DFT results

Si0.5Ge0.5(100)-(2×1), with one H on each dimer atom, reaction Ge-H* + RuO4 → Ge-(RuO4·H)*, 1.22 nm² cell by r2SCAN+rVV10 (remark: not checked against measurements; one random arrangement of the alloy) -> reaction energy (from the separated reactants to the adsorbed products, with the surface annealed) -2.47 eV
W (110), bare, reaction MoCl5 → MoCl4* + Cl* at a full inhibitor layer of phenol (bound by phenol → C6H5O* + ½ H2; 2.7 per nm²), 1.48 nm² cell by rev-vdW-DF2//r2SCAN+rVV10 (remark: not checked against measurements; other bonds change too; the inhibitors move aside, over an unknown barrier) -> reaction energy (from the separated reactants to the adsorbed products) -1.71 eV
H-covered Ru(0001) (1 ML, fcc sites), reaction Hf(MeCp)2Me(OMe) → Hf(MeCp)2(OMe)* + Me* (Hf(MeCp)2Me(OMe) = methoxo(methyl)bis(methylcyclopentadienyl)hafnium), 1.01 nm² cell by optB88-vdW//r2SCAN+rVV10 (remark: not checked against measurements) -> reaction energy (from the separated reactants to the adsorbed products) -0.43 eV
O-terminated TiN(111) with 1 ML O on the sites of the next N layer and H on 1/3 of the O atoms, reaction O-H* + WCl5 → O-WCl4* + HCl, 0.93 nm² cell by RPBE//r2SCAN+rVV10 (remark: not checked against measurements; other bonds change too) -> reaction energy (from the separated reactants to the adsorbed products) 0.95 eV, reaction energy (from the separated reactants to the separated products) 0.60 eV, desorption energy of the gaseous product -0.35 eV
a-HfO2 slab with 6.7 surface OH per nm², reaction O-H* + Y(MeCp)3 → O-Y(MeCp)2* + MeCpH (Y(MeCp)3 = tris(methylcyclopentadienyl)yttrium) at a full inhibitor layer of aniline (bound by aniline + OH* → C6H6N* + H2O; 4.2 per nm²), less one molecule per cell,, 1.19 nm² cell by r2SCAN+rVV10 (remark: not checked against measurements; a surface atom is drawn up, over an unknown barrier; one patch of a glass that a learned potential made) -> reaction energy (from the separated reactants to the adsorbed products) 1.13 eV
bare TaN(100), cubic phase, distorted, reaction C2H3O2* → CH3* + CO2 at a full inhibitor layer of acetic acid (bound by AcOH → C2H3O2* + ½ H2; 5.2 per nm²), 1.54 nm² cell by rev-vdW-DF2//r2SCAN+rVV10 (remark: r2SCAN+rVV10 missed its lab check on layers' densities and losses; the ideal slab's distortion is peculiar to this cell) -> reaction energy (to the adsorbed products) 2.08 eV
a-SiO2 slab with 4.1 surface OH per nm², reaction O-H* + Hf(NMe2)4 → O-Hf(NMe2)3* + HNMe2 (Hf(NMe2)4 = tetrakis(dimethylamido)hafnium) at a full inhibitor layer of octylphosphonic acid (bound by OctPO3H2 + OH* → PC8H18O3* + H2O; 4.1 per nm²), less one molecule per cell,, 1.45 nm² cell by rev-vdW-DF2//r2SCAN+rVV10 (remark: not checked against measurements; one patch of a glass that a learned potential made; the reference layer relaxed to a lower form; the slab has a lower form) -> reaction energy (from the separated reactants to the adsorbed products) -0.35 eV
clean, unfunctionalized surface of amorphous Al2O3, reaction Ru(dmbd)(CO)3 → RuC9H10O3* (in which its C bonds to the surface's O; Ru(dmbd)(CO)3 = tricarbonyl(2,3-dimethylbutadiene)ruthenium), 1.11 nm² cell by optB88-vdW//r2SCAN+rVV10 (remark: not checked against measurements; one patch of a glass that a learned potential made) -> reaction energy (from the separated reactants to the adsorbed products) -1.19 eV
a-WO3 surface (4.1 OH nm⁻²) representing the native oxide of tungsten, reaction O-[C6H11]* + Hf(NMe2)4 → O-Hf(NMe2)3* + [C6H11]NMe2 (Hf(NMe2)4 = tetrakis(dimethylamido)hafnium) at a full inhibitor layer of 3-hexyne (bound by hexyne + H* → C6H11*; 2.7 per nm²), less one molecule per cell,, 1.46 nm² cell by r2SCAN+rVV10 (remark: not checked against measurements; its electronic state is in doubt; one patch of a glass that a learned potential made) -> reaction energy (from the separated reactants to the adsorbed products) -2.16 eV
H-covered Co(0001) (1 ML, fcc sites), reaction Mo(CO)6 → Mo(CO)5* + CO*, 0.84 nm² cell by rev-vdW-DF2//r2SCAN+rVV10 (remark: not checked against measurements) -> reaction energy (from the separated reactants to the adsorbed products) 0.17 eV
wurtzite CoO(0001) with 5.7 bridging OH per nm² (a model of cobalt's native oxide), carrying the product of Ru(EtCp)2 → C14H17Ru* + H* (by C-H scission, and then H2O leaves to the gas, taking the surface's OH with it), reaction Ru(EtCp)(C7H8)* + H2 → RuH(C7H8)* + EtCpH, 1.40 nm² cell by optB88-vdW//r2SCAN+rVV10 (remark: not checked against measurements; other bonds change too; the precursor's own reaction is doubtful; this method nearly closes the oxide's gap) -> reaction energy (from the separated reactants to the separated products) 1.94 eV, desorption energy of the gaseous product 0.96 eV
bare Cu(111), reaction Ru(EtCp)(dmpd) → C14H19Ru* + H* (by C-H scission; Ru(EtCp)(dmpd) = (2,4-dimethylpentadienyl)(ethylcyclopentadienyl)ruthenium) at a full inhibitor layer of acetylacetone (enol) (bound by Hacac → C5H7O2* + ½ H2; 2.7 per nm²), 1.48 nm² cell by r2SCAN+rVV10 (remark: not checked against measurements; the inhibitors move aside, over an unknown barrier) -> reaction energy (from the separated reactants to the adsorbed products) 0.62 eV
amorphous Si3N4 with 4.3 NH2 and 4.3 NH per nm², reaction N-H* + NiCp2 → N-Ni(C5H5)* + CpH (NiCp2 = bis(cyclopentadienyl)nickel), 1.16 nm² cell by HSE06-D3(BJ)//r2SCAN+rVV10 (remark: not checked against measurements; its edge-sharing tetrahedra may be unusually reactive; one patch of a glass that a learned potential made; the slab has a lower form) -> reaction energy (from the separated reactants to the adsorbed products) 0.34 eV, reaction energy (from the separated reactants to the separated products) 0.64 eV, reaction energy (from the separated reactants to the separated products, with the surface annealed) 0.42 eV, desorption energy of the gaseous product 0.30 eV
a-MoO3 with 4.1 OH/nm² (Mo native oxide model), reaction O-H* + RuCp2 → O-Ru(C5H5)* + CpH (RuCp2 = bis(cyclopentadienyl)ruthenium), 1.46 nm² cell by r2SCAN+rVV10 (remark: not checked against measurements; one patch of a glass that a learned potential made) -> reaction energy (from the separated reactants to the separated products) 0.47 eV
Si(100)-2×1 fully covered by H–Si–Si–NH2 dimers with the same orientation along the row, reaction N-H* + Hf(MeCp)2Me(OMe) → N-Hf(MeCp)2Me* + MeOH (Hf(MeCp)2Me(OMe) = methoxo(methyl)bis(methylcyclopentadienyl)hafnium), 1.18 nm² cell by rev-vdW-DF2//r2SCAN+rVV10 (remark: not checked against measurements) -> reaction energy (from the separated reactants to the adsorbed products) -0.01 eV, reaction energy (from the separated reactants to the separated products) 0.41 eV, reaction energy (from the separated reactants to the separated products, with the surface annealed) 0.18 eV, desorption energy of the gaseous product 0.42 eV
GaN(0001), with OH on three in four of the top Ga atoms and H2O on the rest, reaction O-H* + MoF6 → O-MoF5* + HF, 1.05 nm² cell by r2SCAN+rVV10 (remark: not checked against measurements; the polar slab has an unscreened field; the slab has a lower form) -> reaction energy (from the separated reactants to the adsorbed products) -1.32 eV, reaction energy (from the separated reactants to the separated products) -0.41 eV, reaction energy (from the separated reactants to the separated products, with the surface annealed) -0.82 eV, desorption energy of the gaseous product 0.91 eV